First-principles data

With r2SCAN meta-GGA, we obtain for monoclinic TaTiC2 [C2/m, #12] (uniaxial strain ∥ [001]: +1.5%) a D(E) averaged from about 0.2 eV below to about 0.2 eV above E_F of 0.274 states/eV per atom, an E_strain of 3.778 meV per atom and a σ (uniaxial, tension positive) of 7.674 GPa.
Calculations on a 2D form of NiSe (under an in-plane biaxial strain of +2%) with r2SCAN meta-GGA yield a D(E) averaged from about 0.2 eV below to about 0.2 eV above E_F of 1.096 states/eV per atom.